First-principles data

## LiScPdSn in F-43m, (110) surface, 9.1 Å film
HISS+SOC results
electron affinity χ: 2.67 eV

## Co₂PtNi in I4/mmm, #139, Pt(Co)⁰, 36-site supercell
DFT-PBEsol results
electronic density of states near the Fermi level (within about 0.4 eV): 1.155 states/eV per atom
spin polarization near the Fermi level: -59.58 %
net spin magnetic moment per cell: 39.87 μ_B
largest single-site spin moment (m_max): 1.801 μ_B

## YHOSe (100) surface in P2₁/m, #11, 10.3 Å thick film
DFT (r2SCAN) results
electron affinity χ: 2.80 eV

## NaC₄N₃ in P1̄, #2, B(C) (site 2 of 4), B doping level: 6.25%
evGW0@r2SCAN results
calculated width of the largest electronic gap close to E_F: 4.250 eV
calculated energy gap between occupied and unoccupied states: 2.823 eV

## scheelite-type LuVO4 in I41/a, (101) surface, 4.5 Å film
AM05 results
E_vac − E_VBM: 6.84 eV

## YNbSe4 in C2/c
DFT (r2SCAN) results
cell parameter a: 8.159 angstrom
b: 14.15 angstrom
length of lattice vector c: 6.439 angstrom
crystallographic density D_x: 5.531 g/cm^3
mean nearest-neighbor separation: 2.577 angstrom
angle between the a and c axes of the conventional cell: 126.5 degrees

## Hf₃Zr₂S₄Se₆ in Cm, #8, two-dimensional crystal, 1L
HSE06+D3 results
E_vac − E_VBM: 6.35 eV

## Hf₂Zr₂TaS₁₀ in P3̄m1, #164, V(S)⁰ (site 2 of 5), 45-site supercell
DFT (r2SCAN) results
electronic density of states near the Fermi level (within about 0.4 eV): 0.181 states/eV per atom

## tetragonal Fe₂B (101) surface in I4/mcm, #140, 6.4 Å thick film
MS2 results
remark: doubtful: it includes the strain energy of another functional's geometry
specific surface energy: 2.78 J m-2

## TaPtS₂Se₂, two-dimensional crystal
DFT-PBEsol results
remark: doubtful
workfunction: 4.75 eV

## SrRuGe₃ in I4mm, #107
DFT (r2SCAN) results
ΔH_f: -0.42 eV per atom

## LaPd₆Cu₆ in C2/m, #12, V(Cu)⁰ (site 2 of 2), 26-atom supercell, elemental reference states
DFT-PBEsol results
defect formation energy: 1.34 eV

## BaMg₂Au (112̄0) surface in R3m, #160, 4.8 Å thick film
r2SCAN+SOC results
electronic density of states near the Fermi level (within about 0.2 eV): 0.676 states/eV per atom

## NbW₂ReSe₈ in Imm2, #44, Fᵢ⁰, 24-atom supercell, elemental reference states
r2SCAN+D3(BJ) results
defect formation energy: -0.11 eV

## β-MoGe₂, Pb(Mo), Pb doping level: 6.25%
r2SCAN+SOC results
electronic density of states near the Fermi level (within about 0.4 eV): 0.288 states/eV per atom

## Cs₂RuF₂Br₄ in I4/mmm, #139
DFT-PBEsol results
total magnetic moment per atom: 0.22 μB/atom